Simulation summary

* triclinic C4H5N3BrCl (space group P-1): r2SCAN+rVV10 mean Bader basin volume (C) 8.2 Å³, mean Bader basin volume (H) 3.8 Å³, mean Bader basin volume (N) 14.8 Å³, mean Bader basin volume (Br) 32.5 Å³, mean Bader basin volume (Cl) 33.9 Å³
* orthorhombic Rb2BeHfSe4 (rubidium beryllium hafnium selenide) (space group Fddd): r2SCAN+rVV10 mean Bader basin volume (Rb) 30.5 Å³, mean Bader basin volume (Be) 2.5 Å³, mean Bader basin volume (Hf) 15.6 Å³, mean Bader basin volume (Se) 42.6 Å³
* orthorhombic Zr-Ta-Zn compound Zr6TaZn5 (space group Immm): r2SCAN mean Bader basin volume (Zr) 16.8 Å³, mean Bader basin volume (Ta) 24.5 Å³, mean Bader basin volume (Zn) 20.0 Å³
* Ir2AgZn3 (space group Cmmm): r2SCAN mean Bader basin volume (Ir) 18.6 Å³, mean Bader basin volume (Ag) 15.7 Å³, mean Bader basin volume (Zn) 10.4 Å³
* trigonal CaScOsO6 (calcium scandium osmium oxide) (space group P-31c): r2SCAN mean Bader basin volume (Ca) 12.3 Å³, mean Bader basin volume (Sc) 8.4 Å³, mean Bader basin volume (Os) 9.4 Å³, mean Bader basin volume (O) 14.6 Å³
* hexagonal Nb-Ru-Ga compound NbRuGa (space group P-62m): r2SCAN mean Bader basin volume (Nb) 13.9 Å³, mean Bader basin volume (Ru) 18.6 Å³, mean Bader basin volume (Ga) 13.9 Å³
* tetragonal Mg-Zr-Ir-Zn compound MgZrIr4Zn2 (space group P4/mmm): r2SCAN mean Bader basin volume (Mg) 4.7 Å³, mean Bader basin volume (Zr) 11.2 Å³, mean Bader basin volume (Ir) 20.5 Å³, mean Bader basin volume (Zn) 10.5 Å³
* Sr3ScAs3 (space group Pnma): r2SCAN+rVV10 mean Bader basin volume (Sr) 20.8 Å³, mean Bader basin volume (Sc) 12.9 Å³, mean Bader basin volume (As) 43.7 Å³